Simulation summary

CaLaMn4Ge4 (No. 123) by HSE => density of states within about 0.2 eV of the Fermi level 0.241 states/eV per atom, spin polarisation near the Fermi level -21.48 %, largest spin moment on one atom 4.275 μB